Simulation summary

[RPBE//rev-vdW-DF2] cyclo[CH(CH2CH3)CH2CH2CH2CH2]* → cyclo[C(CH2CH3)CH2CH2CH2CH2]* + H* on Al/Ni-terminated NiAl(110) (remark: the barrier may be too low, as DFT didn't follow the whole path; the reactant is unbound in this method, so this means little): transition-state energy relative to the adsorbed reactant = 1.70 eV
[r2SCAN (VASP)] cubic C (No. 227), substitutional Si on the C site at the (111) intrinsic stacking fault, in the q = 0 charge state: defect relaxation volume away from the fault, in the bulk-like region = 9.0 Å^3
[rev-vdW-DF2] CHCHCHC on Si-terminated tetragonal MoSi2(112) (remark: this method missed its lab check): ΔE_form (ref. CH4(g) and H2(g)) = 4.34 eV
[DD-r2SCAN] wurtzite GaN, vacancy–indium defect pair (Vac(N)–In(Ga)), μ_tot(q = +3) = 0 μB, μ_tot(q = +2) = 1 μB (remark: such values missed their lab check): Eem for electron capture at q = +3 (vertical, if radiative) = 2.52 eV, vertical hole photoionization energy of the defect in charge state +3 = 1.17 eV